When a substrate-free layer, 1.07 nm thick, parallel to the (001) plane of TiSi2 [Fddd, no. 70] (short axis a, long axis c, 5 layers of atoms, ordered O adsorption on the top surface only, areal density 5.1 at./nm², temperature 300 K, transport direction [100]) is calculated with r2SCAN meta-GGA (remark: not checked against measurements), the ballistic conductance per width is 6.10 G₀/nm, the ballistic conductance per cross-sectional area is 0.444 ×10¹⁵ S/m², the ratio to the bulk's ballistic conductance per area is 0.663 and the ratio to the bulk's conductivity (at the same constant relaxation time) is 0.381. We ran r2SCAN meta-GGA on a free-standing 0.27 nm thick (110) film of Ir [Fm-3m] (2 atomic layers, 300 K, current along [001]) (remark: not checked against measurements) and found that its ballistic conductance per width is 4.65 G₀/nm, its ballistic conductance per cross-sectional area is 1.32 ×10¹⁵ S/m², its ratio to the bulk's ballistic conductance per area is 0.654 and its ratio to the bulk's conductivity (at the same constant relaxation time) is 0.340. We ran RPBE on rescaled r2SCAN geometries on a substrate-free layer, 0.41 nm thick, parallel to the (11-20) plane of Ru [P63/mmc, no. 194] (d = 3 ML, current parallel to [0001], T = 300 K) (remark: not checked against measurements; functionals differ widely on its moments) and found that its ballistic conductance per width (Fermi level shifted by -0.2 eV) is 6.24 G₀/nm, its ballistic conductance per width (Fermi level shifted by -0.1 eV) is 6.55 G₀/nm, its ballistic conductance per width (Fermi level shifted by +0.1 eV) is 7.29 G₀/nm and its ballistic conductance per width (Fermi level shifted by +0.2 eV) is 8.85 G₀/nm. When a substrate-free layer, 0.8 nm thick, parallel to the (0001) plane of MoP [P-6m2, no. 187] (5-atomic-layer slab, Mo termination on both surfaces, ordered F overlayer adsorbed on the upper one at a coverage of 5.5 atoms/nm², 300 K, current ∥ [11-20]) is calculated with PBEsol on rescaled r2SCAN geometries (remark: not checked against measurements), the ballistic conductance per width is 6.99 G₀/nm, the ballistic conductance per cross-sectional area is 0.686 ×10¹⁵ S/m², the ratio to the bulk's ballistic conductance per area is 1.09 and the ratio to the bulk's conductivity (at the same constant relaxation time) is 0.474. When a substrate-free layer, 0.63 nm thick, parallel to the (100) plane of Mo [Im-3m, no. 229] (d = 4 ML, current parallel to [001], T = 300 K) is calculated with RPBE on rescaled r2SCAN geometries (remark: not checked against measurements; functionals differ widely on its moments), the ballistic conductance per width (Fermi level shifted by -0.2 eV) is 11.1 G₀/nm, the ballistic conductance per width (Fermi level shifted by -0.1 eV) is 12.2 G₀/nm, the ballistic conductance per width (Fermi level shifted by +0.1 eV) is 8.57 G₀/nm and the ballistic conductance per width (Fermi level shifted by +0.2 eV) is 8.00 G₀/nm. We ran PBEsol on rescaled r2SCAN geometries on a substrate-free layer, 0.64 nm thick, parallel to the (110) plane of IrAl [Pm-3m, no. 221] (slab of 3 atomic layers, ordered H adlayer (7.9 atoms/nm²) on the top surface, 300 K, transport along [1-10]) (remark: not checked against measurements) and found that its ballistic conductance per width (Fermi level shifted by -0.2 eV) is 5.25 G₀/nm, its ballistic conductance per width (Fermi level shifted by -0.1 eV) is 4.82 G₀/nm, its ballistic conductance per width (Fermi level shifted by +0.1 eV) is 3.67 G₀/nm and its ballistic conductance per width (Fermi level shifted by +0.2 eV) is 3.46 G₀/nm. We ran r2SCAN meta-GGA on a substrate-free layer, 0.63 nm thick, parallel to the (110) plane of RhAl [Pm-3m, no. 221] (slab of 3 atomic layers, ordered O adlayer (8 atoms/nm²) on the top surface, 300 K, transport along [1-10]) (remark: not checked against measurements) and found that its ballistic conductance per width is 2.98 G₀/nm, its ballistic conductance per cross-sectional area is 0.366 ×10¹⁵ S/m², its ratio to the bulk's ballistic conductance per area is 0.890, its ratio to the bulk's conductivity (at the same constant relaxation time) is 0.306 and its ratio to the clean film's ballistic conductance (along the same crystal direction) is 0.564. When a substrate-free layer, 1.1 nm thick, parallel to the (111) plane of Rh [Fm-3m, no. 225] (slab of 5 atomic layers, ordered F adlayer (8 atoms/nm²) on the top surface, 300 K, transport along [1-21]) is calculated with PBEsol on rescaled r2SCAN geometries (remark: not checked against measurements), the ballistic conductance per width is 21.1 G₀/nm, the ballistic conductance per cross-sectional area is 1.50 ×10¹⁵ S/m², the ratio to the bulk's ballistic conductance per area is 0.647 and the ratio to the bulk's conductivity (at the same constant relaxation time) is 0.490. When a free-standing 1.75 nm thick (110) film of Au [Fm-3m] (12 atomic layers, 300 K, current along [001]) is calculated with r2SCAN meta-GGA (remark: not checked against measurements), the ballistic conductance per width is 16.7 G₀/nm, the ballistic conductance per cross-sectional area is 0.740 ×10¹⁵ S/m², the ratio to the bulk's ballistic conductance per area is 0.853 and the ratio to the bulk's conductivity (at the same constant relaxation time) is 0.699. We ran RPBE on rescaled r2SCAN geometries on a substrate-free layer, 1.17 nm thick, parallel to the (010) plane of NiSi [Pnma, no. 62] (slab of 7 atomic layers, ordered N adlayer (3.5 atoms/nm²) on the top surface, 300 K, transport along [001]) (remark: not checked against measurements) and found that its ballistic conductance per width (Fermi level shifted by -0.2 eV) is 5.27 G₀/nm, its ballistic conductance per width (Fermi level shifted by -0.1 eV) is 4.59 G₀/nm, its ballistic conductance per width (Fermi level shifted by +0.1 eV) is 5.15 G₀/nm and its ballistic conductance per width (Fermi level shifted by +0.2 eV) is 5.23 G₀/nm. We ran r2SCAN meta-GGA on a substrate-free layer, 1.04 nm thick, parallel to the (100) plane of RuAl [Pm-3m, no. 221] (thickness 7 atomic layers, two Al-terminated surfaces, T = 300 K, I ∥ [010]) (remark: not checked against measurements) and found that its ballistic conductance per width (Fermi level shifted by -0.2 eV) is 14.0 G₀/nm, its ballistic conductance per width (Fermi level shifted by -0.1 eV) is 12.2 G₀/nm, its ballistic conductance per width (Fermi level shifted by +0.1 eV) is 9.26 G₀/nm and its ballistic conductance per width (Fermi level shifted by +0.2 eV) is 8.51 G₀/nm. We ran RPBE on rescaled r2SCAN geometries on a free-standing 3.08 nm thick (111) film of Ag [Fm-3m] (13 atomic layers, 300 K, current along [10-1]) (remark: not checked against measurements) and found that its ballistic conductance per width is 34.7 G₀/nm, its ballistic conductance per cross-sectional area is 0.852 ×10¹⁵ S/m², its ratio to the bulk's ballistic conductance per area is 0.983 and its ratio to the bulk's conductivity (at the same constant relaxation time) is 0.954. When a substrate-free layer, 1.46 nm thick, parallel to the (100) plane of PtAl [P213, no. 198] (12 atomic planes, Al/Pt-terminated top and bottom, each cut 0.92 Å above the next Al/Pt plane, 300 K, J ∥ lower-σ in-plane <100> axis) is calculated with RPBE on rescaled r2SCAN geometries (remark: not checked against measurements), the ballistic conductance per width (Fermi level shifted by -0.2 eV) is 4.88 G₀/nm, the ballistic conductance per width (Fermi level shifted by -0.1 eV) is 5.27 G₀/nm, the ballistic conductance per width (Fermi level shifted by +0.1 eV) is 5.26 G₀/nm and the ballistic conductance per width (Fermi level shifted by +0.2 eV) is 6.16 G₀/nm. When a substrate-free layer, 0.62 nm thick, parallel to the (111) plane of Cu [Fm-3m, no. 225] (slab of 3 atomic layers, ordered Cl adlayer (9 atoms/nm²) on the top surface, 300 K, transport along [1-21]) is calculated with PBEsol on rescaled r2SCAN geometries (remark: not checked against measurements; the adsorbed atoms are so close that they probably repel and overlap), the ballistic conductance per width (Fermi level shifted by -0.2 eV) is 9.17 G₀/nm, the ballistic conductance per width (Fermi level shifted by -0.1 eV) is 8.81 G₀/nm, the ballistic conductance per width (Fermi level shifted by +0.1 eV) is 9.35 G₀/nm and the ballistic conductance per width (Fermi level shifted by +0.2 eV) is 9.60 G₀/nm. We ran PBEsol on rescaled r2SCAN geometries on a substrate-free layer, 0.92 nm thick, parallel to the (111) plane of Al [Fm-3m, no. 225] (d = 4 ML, current parallel to [10-1], T = 300 K) (remark: not checked against measurements) and found that its ballistic conductance per width is 16.2 G₀/nm, its ballistic conductance per cross-sectional area is 1.35 ×10¹⁵ S/m², its ratio to the bulk's ballistic conductance per area is 0.929 and its ratio to the bulk's conductivity (at the same constant relaxation time) is 0.758. We ran RPBE on rescaled r2SCAN geometries on a free-standing 1.77 nm thick (001) film of NbAs [I41md] (12 atomic layers, unlike faces with the top one Nb-terminated, 300 K, current along the more conductive in-plane <100> axis) (remark: not checked against measurements) and found that its ballistic conductance per width is 6.20 G₀/nm, its ballistic conductance per cross-sectional area is 0.270 ×10¹⁵ S/m², its ratio to the bulk's ballistic conductance per area is 5.04, its ratio to the bulk's conductivity (at the same constant relaxation time) is 3.71 and its share of the ballistic conductance in the majority spin channel is 48 %.